Computed values

Within HISS, the (10-11) surface of Y2Ni2Se (space group R-3m) (13.4 Å film) is found to have a magnetic moment of 0.1 μ_B/atom.
Within DFT-r2SCAN, B2 TmAu is found to have a magnetic moment of 0.8 μ_B/atom.
FeCoSb4 (space group P2/m) was studied in DFT-HSE06, where its magnetic moment equals 0.2 μ_B/atom.
the MnIr4 (110) surface (space group I4/m) (8.5 Å film) was studied in DFT-PBEsol (remark: not the ground state), where its magnetic moment equals 0.6 μ_B/atom.